Computed values

With PBE+D3(BJ), we obtain for trigonal ordered VSe1.5Te0.5 (space group P3m1, #156) (constrained to the Ta2Se3Te lattice) a net moment of 0.29 μB/atom. Calculations on a two-dimensional crystal of WSSe (uniaxial strain of +2% in the sheet plane, transverse to the shortest primitive vector) with PBE0@PBE yield a theoretical smallest direct gap of 2.797 eV.